First-principles data

| Crystal | Case | Functional | Remark | Infrared intensity (per cell, field normal to the surface) [km/mol] |
|---|---|---|---|---|
| amorphous SiO2 with 4.1 OH per nm² | band of the Si-O stretch of OH bonded to Si (mixed with the bend of OH bonded to Si; motion of the slab's own bonds; the higher in wavenumber of 2 such; one mode per cell) at the reacting site before the step O-H* + O-SiCl3* → (O)2SiCl2* + HCl (earlier: SiCl4 binds at O-H and loses Cl as HCl), 1.5 nm² cell | r²SCAN+rVV10 | not checked against measurements; one small patch, and a learned potential made the glass | 7.7 |
| β-Si3N4(0001) with NH2 and NH coverages of 6.0 and 6.0 nm⁻² | band of the symmetric N-H stretch of NH2 bonded to Si (one mode per cell) at the reacting site after the step N-H* + Hf(NEtMe)4 → N-Hf(NEtMe)3* + HNEtMe, lateral cell size 1.5 nm² | rev-vdW-DF2 | not checked against measurements; the product may have lower forms | 0.7 |
| adsorbate-free Ru(0001) | band of the antisymmetric Ru-C stretch of C bonded to two C and four Ru (mixed with the antisymmetric Ru-C stretch of CH bonded to two C and two Ru; one mode per cell) at the reacting site after the step RuCp2 → C10H9Ru* + H* (RuCp2 dissociates at a C-H bond of a ring), lateral cell size 1.0 nm² | rev-vdW-DF2 | not checked against measurements; the product may have lower forms | 2.9 |
| Ge(111) with 100% of its topmost atoms present as Ge–H (one H each) | band of the symmetric Si-C stretch of CH3 bonded to Si (one mode per cell) at the reacting site after the step Ge-H* + SiMe3(NMe2) → Ge-SiMe3* + HNMe2, lateral cell size 1.2 nm² | DFT (PBEsol) | not checked against measurements; the product may have lower forms | 5.4 |